GGA-PBE run on AlZnInO4 (R3m) (remark: doubtful) finished: hole effective mass (harmonic mean over directions) = 3.011 m₀
PBE0@PBE run on TaYCa2F12 (C222), same cell size and shape as Sr2YTaF12 finished: calculated minimum direct band gap = 8.012 eV
PET-OMAD-S (machine-learned potential) run on delafossite RhCuO2 (R-3m), +2.4% isotropic strain within the (0001) plane finished: E_strain = 6.998 meV atom⁻¹, average in-plane stress (tensile positive) = 3.951 GPa
PBE+D3(BJ) run on ordered In0.625Al0.375P0.5As0.5 (Cm) finished: calculated VBM–CBM gap = 0.59 eV
GGA-PBE run on AgNaK4Cl6 (Cmmm), under +1.12% shear between [010] and [001] finished: E_strain = 0.079 meV atom⁻¹, shearing stress (τ) = 0.079 GPa
LDA run on ordered Sn0.5Ge0.5S (P4/mmm) (remark: doubtful) finished: Hill shear modulus = 36.36 GPa, Hill-averaged Young's modulus = 92.91 GPa, elastic tensor component C11 = 113.4 GPa, elastic tensor component C12 = 78.30 GPa, elastic tensor component C13 = 15.56 GPa, elastic tensor component C33 = 181.4 GPa
rev-vdW-DF2 run on ordered MoSe1.5Te0.5 (Imm2), +1.5% isotropic strain within the (010) plane finished: hole effective mass (harmonic mean over directions) = 1.032 m₀, E_strain = 5.453 meV atom⁻¹, average in-plane stress (tensile positive) = 2.723 GPa
GGA-PBE run on Ge2TeSe, sheet, +2% uniaxial strain along a shortest lattice vector finished: electron affinity = 3.67 eV
HSEsol run on PbCuF6 (P-1), under +0.75% shear between [001] and [100] finished: calculated VBM–CBM gap = 1.69 eV
r2SCAN+rVV10 run on VBe12 (I4/mmm) finished: density of states N(E) averaged over approximately E_F ± 0.4 eV = 0.186 states/eV per atom, near-E_F spin polarization = -6.62 %, highest spin moment of any atom = 0.653 μB
GGA-PBEsol run on PbGeSSe (R3m) finished: density = 6.864 g/cm³, mean nearest-neighbour (NN) spacing = 2.780 angstrom, unit cell dimension a = 4.032 angstrom, c lattice constant = 20.15 angstrom, ⟨d⟩ from the Ge site to its 6 NNs = 2.770 angstrom
GGA-PBE run on Ag2ClBr (R-3m), +3% biaxial strain in the (0001) plane, other dimensions held (remark: doubtful) finished: average ε_∞ = 5.258
MACE-MPA-0 (machine-learned potential) run on AlIn5P6 (P-4m2), uniaxially strained by -2.4% along [001] finished: average volume per atom = 25.4 A^3/atom
GGA-PBEsol run on ordered Cd0.5Zn0.5TiO3 (R3), +0.5% isotropic strain within the (0001) plane finished: average volume per atom = 11.0 A^3/atom
GGA-PBE run on Ni3PtGe2Si2 (Pm), +0.5% isotropic strain within the (100) plane finished: average volume per atom = 13.9 A^3/atom
GFN1-xTB (tight binding) run on B2NP (P3m1), pressure: 3 GPa finished: average volume per atom = 9.5 A^3/atom